First-principles data

RbCdPBr3Cl3 (space group P1)
functional: HSE06
calculated smallest direct gap: 3.699 eV